Calculated properties

| Compound | System | Method | Remark | Effective piezoelectric coefficient d33,f of a clamped film along the film normal [pm/V] |
|---|---|---|---|---|
| w-GaN:In with In at 33.3% of cation sites | (0001) film, equibiaxial strain +2%, one SQS realization (Ga₃₂In₁₆N₄₈), single polarization domain | r²SCAN+rVV10 | this method missed its lab check | 4.38 |
| polar Pca2₁ phase of ZrO₂ with 6.25 cat.% Y and compensating vacancies on 1.56% of O sites | coherently strained (001) film, -3% biaxial, disorder represented by one Zr₃₀Y₂O₆₃ quasirandom cell, single ferroelectric domain, 1-axis long, 3-axis parallel to the fluorite-referenced polarization | r²SCAN+rVV10 | not checked against measurements; functionals disagree widely | -1.58 |
| vacancy-compensated, anion-doped Pca2₁ HfO₂ with N on 3.12% of anion sites and 1.56% of O sites empty | Hf₃₂O₆₁N₂ supercell, +2% biaxial strain in the (001) film plane, monodomain, long axis in direction 1 and fluorite-referenced polarization in direction 3 | r²SCAN+rVV10 | not checked against measurements | -4.46 |
| Sn-substituted Pca2₁ HfO₂, 6.25% of cation sites | coherently strained (001) film, -2% biaxial, disorder represented by one Hf₃₀Sn₂O₆₄ quasirandom cell, single ferroelectric domain, 1-axis long, 3-axis parallel to the fluorite-referenced polarization | r²SCAN+rVV10 | not checked against measurements | -2.09 |